First-principles data

Si₀.₅Ge₀.₅(100)(2×1) surface with one hydrogen atom bonded to each end of every dimer, surface Si atom (bonded to Si and 2 Ge, and to O of the adsorbate; 2.6 Å below the adsorbate-free surface's top heavy atom) beside reacted MoO2Cl2 (split into Cl2HMoO (with H from the slab, on Ge) and O (on Si)), coverage 0.82 per nm²; r2SCAN+rVV10 (remark: one random arrangement of the alloy; other products may be lower); bond length Si-Si 2.33 Å; shortest bond length Si-Ge 2.39 Å; longest bond length Si-Ge 2.40 Å; bond length Si-O (to the adsorbate) 1.63 Å
bare Si(100), with buckled dimers (p(2×2)), surface Si atom (bonded to 3 Si, and to Al of the adsorbate; 0.2 Å below the adsorbate-free surface's top heavy atom) beside intact adsorbed AlEt3, coverage 0.85 per nm²; r2SCAN+rVV10 (remark: at best metastable, as a reacted form is lower); bond length Si-Si 2.36 Å; bond length Si-Al (to the adsorbate) 2.56 Å
bare C54-TiSi2(001), surface Si atom (bonded to Si and 4 Ti, and to Ta of the adsorbate; 0.1 Å below the adsorbate-free surface's top heavy atom; one of 2 alike) beside intact adsorbed TaCl5, coverage 0.64 per nm²; r2SCAN+rVV10 (remark: the thin slab distorts; the surface is metastable, as it has a lower form; at best metastable, as a reacted form is lower); bond length Si-Si 2.45 Å; shortest bond length Si-Ti 2.54 Å; longest bond length Si-Ti 2.78 Å; bond length Si-Ta (to the adsorbate) 2.55 Å